Simulation summary

Calculations on CaCrRh2 (P4/mmm) (at 9 GPa) with SevenNet-l3i5 (machine-learned potential) yield a volume of 15.4 Å^3/atom. With hybrid DFT (HSE06), we obtain for NiCoCr6Nb2Zr2 (P2/m) (on the lattice of Ta2Nb2Cr6CoNi) a theoretical energy gap of 0.00 eV. With DFT (r2SCAN), we obtain for Au3Cd (I4/mmm) (-2% uniaxial strain along [110]) a cell parameter a of 4.125 Å, a cell parameter along the c axis of 8.482 Å, a mass density of 16.19 g/cc, an average nearest-neighbour interatomic distance of 2.885 Å, a shortest Cd–neighbor distance in the first coordination shell of 2.885 Å and a distance from Cd to its farthest first-shell neighbor of 2.958 Å. With DFT (PBEsol), we obtain for NiMnPd6S8 (P2/m) (+0.5% uniaxial strain along [100]) a theoretical energy gap of 0.00 eV.